{"formula": "Li2SnGeSe4", "sg": "I-42m", "xc": "AM05", "remark": "without LO-TO splitting", "maximum zone-center phonon frequency (no LO-TO splitting) [cm^-1]": 382}
{"formula": "PbFe4As10O22", "sg": "P-1", "case": "+1% biaxial strain in the (001) plane, other dimensions held", "xc": "r2SCAN+rVV10", "remark": "not the ground state; without LO-TO splitting", "maximum zone-center phonon frequency (no LO-TO splitting) [cm^-1]": 803}
{"formula": "Y3Tl", "sg": "Pm-3m", "case": "-0.75% biaxial strain in the (111) plane", "xc": "r²SCAN", "remark": "without LO-TO splitting", "maximum zone-center phonon frequency (no LO-TO splitting) [cm^-1]": 173}
{"formula": "C10H4Cl5NO2S", "sg": "P-1", "case": "-3% strain along [001], no Poisson relaxation", "xc": "r2SCAN+D3(BJ)", "remark": "without LO-TO splitting", "maximum zone-center phonon frequency (no LO-TO splitting) [cm^-1]": 3208}
{"formula": "Sc4NiPt2Cu", "sg": "R-3m", "xc": "PET-OMat-S (machine-learned potential)", "remark": "without LO-TO splitting", "maximum zone-center phonon frequency (no LO-TO splitting) [cm^-1]": 248}
{"formula": "Fe3PtNi2", "sg": "P3m1", "xc": "SevenNet-l3i5 (machine-learned potential)", "remark": "without LO-TO splitting", "maximum zone-center phonon frequency (no LO-TO splitting) [cm^-1]": 421}
{"formula": "Rb2Ga2As2O", "sg": "C2/m", "xc": "GGA-PBEsol", "remark": "without LO-TO splitting", "maximum zone-center phonon frequency (no LO-TO splitting) [cm^-1]": 614}
{"formula": "C4H9NS3", "sg": "P212121", "xc": "MACE-MPA-0+D3(BJ) (machine-learned potential)", "remark": "doubtful: it relaxed to a cell whose proportions differ from the given one's by over 8%; without LO-TO splitting", "maximum zone-center phonon frequency (no LO-TO splitting) [cm^-1]": 3249}
{"formula": "ReSTe", "sg": "P63mc", "xc": "rev-vdW-DF2", "remark": "without LO-TO splitting", "maximum zone-center phonon frequency (no LO-TO splitting) [cm^-1]": 370}
{"formula": "MgSbF5", "sg": "Immm", "xc": "GGA-PBEsol", "remark": "without LO-TO splitting", "maximum zone-center phonon frequency (no LO-TO splitting) [cm^-1]": 606}
{"formula": "Ba2NiLi3Si2", "sg": "P3m1", "xc": "MACE-MPA-0 (machine-learned potential)", "remark": "without LO-TO splitting", "maximum zone-center phonon frequency (no LO-TO splitting) [cm^-1]": 408}
{"formula": "Ba2LaBiO6", "sg": "R-3", "xc": "GGA-PBEsol", "remark": "without LO-TO splitting", "maximum zone-center phonon frequency (no LO-TO splitting) [cm^-1]": 630}
{"formula": "SnSe", "case": "2D form, biaxial in-plane strain ε = +1.5%", "xc": "SevenNet-0 (machine-learned potential)", "remark": "without LO-TO splitting", "maximum zone-center phonon frequency (no LO-TO splitting) [cm^-1]": 154}
{"formula": "C4H10Cl2N6O4Zn", "sg": "P21/c", "case": "under an applied pressure of 8 GPa", "xc": "r²SCAN", "remark": "without LO-TO splitting", "maximum zone-center phonon frequency (no LO-TO splitting) [cm^-1]": 3572}
{"formula": "Sn3Bi2Se6", "sg": "P-31m", "xc": "PET-MAD-S 1.6 (machine-learned potential)", "remark": "without LO-TO splitting", "maximum zone-center phonon frequency (no LO-TO splitting) [cm^-1]": 158}
{"formula": "V2PdCu", "sg": "P4/mmm", "xc": "HSE06", "remark": "without LO-TO splitting", "maximum zone-center phonon frequency (no LO-TO splitting) [cm^-1]": 260}